At the PBE0@PBE level, HfSnO4 [Cmmm, #65] (+0.8% biaxial strain in the (001) plane) shows a theoretical smallest direct gap of 4.843 eV.

According to PBE+U, Ba2MnGaO5 [Ima2] has a formation energy of -2.6 eV/atom.

According to PBE, ScCu2GaO4 [P-3m1, #164] (+3% biaxial strain in the (0001) plane, other dimensions held) has a mean electron effective mass of 0.45 m_e.

According to r2SCANh, Hg2Zn2Se2TeS [P3m1, #156] (remark: doubtful: the k-mesh, or the interpolation on it, may be too coarse) has a theoretical smallest direct gap of 0.237 eV.

When Si0.5Ge0.5 (alloy, amorphous) is measured, the optical gap is 1.45 eV (film, hydrogenated a-Si,Ge:H, about 50 at.% Ge, glow discharge, Tauc plot). At the LDA (VWN) level, 2H-SiGe shows a theoretical band gap of 0.3 eV.

According to GFN1-xTB (tight binding), WMoS3Se [P3m1, #156] (+0.8% biaxial strain in the (0001) plane) (remark: doubtful: it relaxed to a cell whose proportions differ from the given one's by over 8%) has a volume of 18 Å³/atom.

According to r²SCAN, AuCu3-type ThSn3 [Pm-3m, #221] has a density of states within about 0.2 eV of the Fermi level of 0.703 states/eV per atom.

According to PBE, PdNi6 [R-3] (+0.75% shear strain between [1-100] and [0001]) has a mean distance to the nearest neighbour of 2.484 Å, a shortest distance from Pd to its first shell of neighbours of 2.558 Å and a longest distance from Pd to its first shell of neighbours of 2.576 Å.

According to PET-MAD-S 1.6 (machine-learned potential), GeSc2Te4 [I-4m2, #119] has a volume of 30 Å³/atom.

At the PET-MAD-S 1.6 (machine-learned potential) level, Ag6CSe [P-6m2, #187] (remark: without LO-TO splitting) shows a highest zone-center phonon frequency of 511 cm-1.

At the MACE-MPA-0 (machine-learned potential) level, CsAu3O2 [P-3m1] (remark: doubtful: it relaxed to a cell whose proportions differ from the given one's by over 8%) shows a formation energy of -0.5 eV/atom.

According to rSCAN, TaNiAl2 [I-4m2, #119] (+2% uniaxial strain along [110]) has a density of states within about 0.2 eV of the Fermi level of 0.719 states/eV per atom and a mean Fermi velocity of 3.306 10⁵ m/s.

At the PBE level, CrMnP2 [P-3m1, #164] shows a formation energy of -0.5 eV/atom.

According to LDA, FeCo2NiB4 [Pm, #6] has a net magnetic moment of 0.0 μB/atom.

At the optB88-vdW level, a 2D form of Sn3PbS2Se2 (+0.75% biaxial strain in its plane) (remark: doubtful) shows an electron affinity of 3.3 eV.

At the MACE-MPA-0 (machine-learned potential) level, ZrSe2 (zirconium(IV) selenide) [Fm-3m, #225] shows a formation energy of -1.0 eV/atom.